First-principles data

Calculations on Ag2CdGeSeTe3 (Cm) with optB88-vdW yield a calculated band gap E_g of 0.00 eV.
Calculations on 2H-Se2W (+3% uniaxial strain along [11-20], other dimensions held) with HSEsol yield a calculated band gap E_g of 1.38 eV. Experimentally, unstrained Se2W (layer-type, P63/mmc) has a band gap of 1.2 eV.
With PBEsol+DMFT, we obtain for Ga4Hf3Sb4Ti (I4mm, No. 107) a calculated band gap E_g of 0.00 eV.
With HSEsol, we obtain for MoV2W (Fm-3m, No. 225) (at 3 GPa) a lowest zone-centre optic mode frequency (negative when imaginary) of 195.2 cm⁻¹.
With PET-OMat-S (machine-learned potential), we obtain for Al3FeTaZr (R3m, No. 160) (remark: without LO-TO splitting) a highest phonon wavenumber at q = 0 (without LO–TO splitting) of 490 cm⁻¹.
Calculations on C2CsInS6 (R-3, No. 148) with DFT-PBEsol (remark: doubtful) yield a static ε_r of 12.1.
Calculations on CaO6TiY2 (R3, No. 146) with MACE-MPA-0 (machine-learned potential) yield an elastic stiffness c44 of 55.09 GPa, a Poisson's ratio from the Hill-averaged bulk and shear moduli of 0.300, a v_L (polycrystal) of 6.704 km s⁻¹, a S-wave velocity of the polycrystalline material of 3.586 km s⁻¹ and a Θ_D (elastic) of 499.5 K.
With DFT-PBEsol, we obtain for AlB2P3 (P3m1, No. 156) (at 12 GPa) a lowest zone-centre optic mode frequency (negative when imaginary) of 86.68 cm⁻¹.
Calculations on AlCGaNY6 (F-43m, No. 216) with DFT-r2SCAN yield a formation energy from the elements of -0.88 eV/atom.
Calculations on Ge4Sn (R3m, No. 160) with MACE-MPA-0 (machine-learned potential) yield a K_0 of 63 GPa.
Calculations on ZrCuAl (P63/mmc) with DFT (LDA) yield a calculated band gap E_g of 0.00 eV.
Calculations on GaAl5N3As3 (P3m1) with PET-OMat-S (machine-learned potential) yield a K_0 of 92 GPa.